Task: estimate the HSE06 result for Ti2Ni (I4/mcm) (on the lattice of Hf2Ni).
Answer: computed bandgap 0.00 eV